Crystal & Symmetry & Theory & Result \\
\hline
NaNd₄Ga₆Al₆ & Im-3m & a learned potential, quasi-harmonic to first order, on a structure that the potential relaxed and DFT didn't & linear thermal expansion coefficient αc at 300 K calculated with a machine learning interatomic potential 15.8 10⁻⁶/K \\
KInThCl₆ & P-62c & HSE06 hybrid DFT & calculated band gap 3.61 eV \\
OsAs3 & Im-3 & r2SCAN meta-GGA & formation energy -0.10 eV atom⁻¹ \\
TaMo2Si6 & C222 & r2SCAN meta-GGA & density 7.31 g/cm³; ΔE vs. competing phases 38 meV/atom; E_coh 5.66 eV atom⁻¹; DOS at EF 0.25 per eV per atom \\